Computed values

According to B3LYP-D4/C-PCM with no outer waters, aqueous [GaCl2(H2O)4]⁺ (octahedral, singlet) has a harmonic wavenumber of the highest-frequency mode of 3785 cm-1. According to r2SCAN, an O atom (neighbours Ga at 1.91 Å (which has 4 O), Zn at 1.95 Å (4 O), In at 2.15 Å (5 O), In at 2.49 Å (5 O); H at 2.24 Å; 2.24 Å from the defect) at interstitial H (charge 0; as H on metal; nearest metals In at 2.3 Å, In at 2.5 Å, In at 2.6 Å, Ga at 2.7 Å and In at 2.8 Å) in low-density non-crystalline InGaZnO4 (mass density 4.75 g/cm³) (remark: a learned potential made the glass; the structure isn't a minimum in HSE06; this form is never the stable one in HSE06) has a s contribution to the local spin moment in the PAW sphere of 0.003 electrons and a spin-up minus spin-down p occupancy of the atom's PAW sphere of 0.070 electrons. According to r2SCAN-D4//PBE0-D3(BJ), the gas-phase reaction Zr(NMe2)3(OiPr) → ZrH(NMe2)3 + Me2CO (remark: not checked against measurements) has a 298 K reaction enthalpy of 216.6 kJ/mol. According to rev-vdW-DF2, the reaction CH3C(CH2)O* → CH3C(CH)O* + H* on N/Ti-terminated TiN(100) has a C-H bond length in the transition state (breaking bond) of 1.57 Å, an imaginary frequency of the transition state (magnitude, rigid slab) of 631 cm-1, a net Bader charge of the adsorbate at the transition state of -0.68 e and a ZPE correction to Ea,fwd of -0.12 eV. According to rev-vdW-DF2, Al(acac)Cl* → Al(acac)* + Cl* on the Al/Ir-terminated IrAl(110) surface (acac: acetylacetonate) (remark: this method missed its lab check) has an energy barrier for the surface reaction from the adsorbed initial state of 0.86 eV. According to DD-r2SCAN, interstitial H in baddeleyite-type hafnia (μ_tot(q = 0) = 1 μB, μ_tot(q = -1) = 0 μB) (remark: one charge is never the lowest (negative U); the host also self-traps holes; such values missed their lab check) has a vertical emission energy for radiative hole capture at charge state -1 of 1.43 eV and a vertical hole photoionization energy of the defect in charge state 0 of 5.27 eV. According to PBEsol on r2SCAN geometries, Co diffusion by exchange with a vacancy in zirconium [P63/mmc] (substituting for Zr, as a complex with a vacant Zr site) (remark: not checked against measurements) has a solute–vacancy binding energy (positive = attractive) of 0.19 eV. At the LDA level, Pca2₁ HfO2 with 6.25% Ta on cation sites and 3.12% N on anion sites (fully relaxed, one Hf30Ta2O62N2 special quasirandom structure (SQS), single-domain, x_1 along the long axis and x_3 along P, with P referenced to fluorite) (remark: not checked against measurements) shows a piezoelectric strain constant d33 of -2.1 pm/V, a piezoelectric strain constant d31 of -1.9 pm/V, a piezoelectric strain constant d32 of -1.9 pm/V, a piezoelectric strain constant d15 of -2.2 pm/V, a piezoelectric strain constant d24 of 7.9 pm/V and an effective thin-film piezoelectric constant d33,f, clamped in plane, along c of -3.36 pm/V. According to HSE06+rVV10 on r2SCAN+rVV10 geometries, one Cu atom on free-standing monolayer 1H-MoS2 with three empty S columns about one ring (where it lands, in a periodic sheet of 75 atoms) has a highest occupied molecular orbital (HOMO) energy with respect to the vacuum on the atom's side of the sheet of -5.89 eV and a lowest unoccupied molecular orbital (LUMO) energy with respect to the vacuum on the atom's side of the sheet of -5.10 eV. According to HSE06 ΔSCF, a Si atom (bonded to 1 H at 1.48 Å and 3 Si at 2.35 to 2.38 Å; 0.6 Å into the Si from the Si/SiO2 interface at the channel's lower face) in a stack of Al2O3/SiO2/(001) Si heterostructure (remark: atoms' shifts narrowly missed their lab check; one small model of the interface; the frozen core made Si's shifts 12% too large in test molecules) has a Si 2p core-electron binding energy shift (ΔCEBE), with the average inside the silicon set to zero of -0.05 eV. At the PBE0-D3(BJ)//ωB97X-D3(BJ) level, the gas-phase protolysis Al(N(CH3)2)3 + HCOOH → Al(N(CH3)2)2(HCOO) + HN(CH3)2 shows a ΔHr(T = 298 K) of -104.9 kJ/mol. According to HSE06, an O vacancy (charge +1; the missing O was bonded to 3 Ga; nearest metals Ga at 2.0 Å, Ga at 2.4 Å, Ga at 2.5 Å, Ga at 3.1 Å and Zn at 3.5 Å) in amorphous Ga-Zn-O with Ga:Zn = 5:1 (remark: not checked against measurements; a learned potential made the glass) has an energy above the average of the two neighbouring charge states (positive values indicate a form that is never stable) of 0.62 eV. According to rev-vdW-DF2, the reaction Ta(NH)Br5* → TaBr5* + NH* on N-terminated ε-TaN(10-11) (remark: this method missed its lab check; only an estimate, as no saddle converged; a reactant or product has no intact minimum; further bonds break past the saddle) has an energy barrier for the surface reaction from the adsorbed initial state of 0.59 eV. According to ωB97X-D3(BJ), gaseous SiCl2(AsH3) (name: (arsine)dichlorosilicon) has an energy of zero-point vibrations of 0.764 eV, a lowest harmonic vibrational wavenumber of 68 cm-1 and a highest vibrational frequency in the harmonic approximation of 2354 cm-1. According to harmonic transition-state theory on r2SCAN+rVV10//rev-vdW-DF2, the reaction MoO(NH2)* → MoO(NH)* + H* on Mo/N-terminated β-Mo2N(001) (remark: the same calculation in rev-vdW-DF2 missed its lab check on barriers; the program warned about an electronic state) has a base-10 logarithm of the forward reaction rate constant in s⁻¹ at 200 °C of 1.8, a base-10 logarithm of the forward reaction rate constant in s⁻¹ at 300 °C of 3.8, a base-10 logarithm of the forward reaction rate constant in s⁻¹ at 400 °C of 5.2 and a log10 of the reverse rate constant in s⁻¹ at 300 °C, per site at unit coverages of 2.2. According to transition-state theory on PBE0-D3(BJ) with Lindemann falloff, the gas-phase reaction HCOOH → H2O + CO (remark: the same calculation in ωB97M-V missed its lab check on main-group rates) has a base-10 logarithm of the reaction rate constant in s⁻¹ at 300 °C in N2 at 100 Pa of -13.6. At the ωB97M-V//ωB97X-D3(BJ) level, gaseous Sn(SH) (name: (sulfanyl)tin) shows a Sn 5p component of the MO emptied upon vertical ionization of 93 % and a r_rms (ionized orbital, vertical ionization) of 1.9 Å. At the r2SCAN+rVV10 level, 2H-MoS2 (P63/mmc) with As on 2.08% of the S sites (7.7×10²⁰ cm⁻³) (bulk layered crystal, periodic array of neutral dopants, at the undoped r2SCAN+rVV10 lattice, site symmetry 3m) (remark: not checked against measurements) shows a mean NN distance dNN of As of 2.537 Å, a deviation of the arsenic position from the ideal site of 0.19 Å and a ⟨dNN⟩ of the replaced atom in the pure host of 2.405 Å. At the r2SCAN+rVV10 level, the removal of one surface atom as SiI4(g) on Si0.5Ge0.5(100)-(2×1), with one H on each dimer atom, after replacing 4.9 H per nm² by I (1.23 nm² cell) (remark: not checked against measurements; an upper bound; one random arrangement of the alloy) shows a removal energy at the easiest site found, with any ligands taken from the surface of 5.09 eV. At the RPBE//rev-vdW-DF2 level, the reaction BO* → B* + O* on Al/Ni-terminated NiAl(110) (remark: the barrier may be too low, as DFT didn't follow the whole path) shows an energy barrier for the surface reaction from the adsorbed initial state of 1.64 eV. At the r2SCAN+rVV10 level, single-atom Rh on a suspended graphene sheet with a 4O-substituted divacancy rim (TS for passing through the sheet) shows a distance from the sheet's mid-plane of 1.94 Å, a net Bader charge of Rh of 0.38 e, a shortest Rh-C distance of 1.84 Å, a shortest Rh-O distance of 1.95 Å and a sheet deformation energy of 3.58 eV. According to HSE06 ΔSCF on r2SCAN geometries, an O–O defect pair (O_C–O_C) in carbon [Fd-3m] (charge +2, atom: C with 3 C at 1.51 to 1.53 Å and 1 O at 1.53 Å, 1.5 Å from the defect) (remark: such values missed their lab check) has a ΔBE(C 1s) vs. defect-free bulk of 3.60 eV. According to r2SCAN-D4//ωB97X-D3(BJ), the gas-phase dissociative ionization e⁻ + Si(allyl)Cl3 → SiCl3⁺ + allyl + 2 e⁻ (remark: not checked against measurements) has a minimum energy thermochemically required for the reaction at 0 K of 10.87 eV. At the HSE06 level, a non-defective In–O linkage near the a-SiO2/a-InGaZnO4 heterointerface (model 2) (0.2 Å into the amorphous SiO2 from interface 2, total charge 0, reaction: In-O + H2O → In-OH + H-O) (remark: one path at one site in one model; the bonds that change differ from those named; the reactants have a lower arrangement; not checked against measurements) shows a forward barrier height of 0.74 eV and a ΔE = E_final − E_initial of 0.24 eV. According to a mean-field microkinetic model on optB88-vdW//rev-vdW-DF2 (worse than guessing on published processes), three-reactant thermal ALD of ruthenium on the Ru(0001) facet, with a RuO4 dose, then a NH3 dose, then a H2 dose (doses: 10 Pa for 2 s then 100 Pa for 10 s then 100 Pa for 10 s, with 5 s purges) (remark: this model missed its lab check; self-limited growth) has a net Ru GPC at 200 °C of 1.8 atoms/nm², a net Ru GPC at 300 °C of 2.5 atoms/nm² and a net Ru GPC at 400 °C of 2.7 atoms/nm². According to HSE06, interstitial Cu in beta-molybdenum disilicide [P6222] (remark: this charge state isn't settled) has a dNN(Cu–Si) at q = -1 of 2.08 Å. According to scalar-relativistic r2SCAN, an isolated Cl⁰–Pb⁰ atom pair (lowest state found, a positive value means Pb is the positive end of the dipole) has an electric dipole moment at an internuclear distance of 0.3 Å of 0.54 D, an electric dipole moment at an internuclear distance of 0.35 Å of 1.30 D, an electric dipole moment at an internuclear distance of 0.4 Å of 4.29 D, an electric dipole moment at an internuclear distance of 0.45 Å of 2.66 D, an electric dipole moment at an internuclear distance of 0.5 Å of -0.58 D and an electric dipole moment at an internuclear distance of 0.6 Å of -3.35 D. At the LDA level, wurtzite-structure Al0.75Sc0.25N containing 8.33 at.% magnesium and 8.33 at.% zirconium relative to total cations (unstressed single-domain crystal, disorder represented by a single Al28Sc12Zr4Mg4N48 quasirandom cell) (remark: not checked against measurements) shows a piezoelectric stress constant e33 of 3.22 C/m2, a piezoelectric stress constant e31 of -0.85 C/m2, a piezoelectric stress constant e15 of -0.26 C/m2 and an effective e31 of a clamped film of -3.64 C/m2. At the r2SCAN+rVV10 level, one Cu adatom on free-standing graphene with an isolated C vacancy at a biaxial tensile strain of 6% (remark: not checked against measurements; leaving the opening costs more) shows a through-sheet diffusion barrier from where the atom lands of 0.22 eV. According to PBEsol, Pca21-phase Hf0.5Zr0.5O2 doped with 3.12% Y and 3.12% Ga (cation-site basis) and containing 1.56% compensating O vacancies (O-site basis) (σ = 0, single SQS configuration, Hf15Zr15YGaO63) (remark: not checked against measurements) has an orientationally averaged ε∞ of 5.26. According to PBEsol, the polar Pca2₁ phase of HfO2 with 6.25 cat.% Ce (εxx = εyy = -1% referred to the polar phase's (111) plane, this phase's own lowest-energy orientation, one SQS realization, Hf30Ce2O64) (remark: not checked against measurements) has a relative energy with respect to the ferroelectric Pca2_1 film of 0.0 meV per formula unit. At the PBE0-D3(BJ)//ωB97X-D3(BJ) level, the gas-phase dissociative electron attachment e⁻ + ZrMeF3 → ZrF3 + CH3⁻ (remark: not checked against measurements) shows a minimum energy thermochemically required for the reaction at 0 K of 3.16 eV.